{"compound": "cubic trinickel aluminide", "space_group": "Pm-3m", "system": "I interstitial, another low site, I takes a site of Al and pushes that atom out, I next to 12 Ni, one Al atom moved from its own site to a site of Ni, host Ni displaced off the lattice sites, 0.04 Å from the nearest ideal Al site", "method": "DFT (r2SCAN)", "remark": "not checked against measurements; run without spin, though r2SCAN would give the crystal moments; the lowest interstitial has a host atom off its site, which may take a high barrier to reach; the small cell strains the interstitial, raising its energy", "relative energy (above r2SCAN's most stable site, which has I next to 12 Ni, one Al atom moved from its own site to a site of Ni, host Ni displaced off the lattice sites; without zero-point energy) [eV]": 0.07}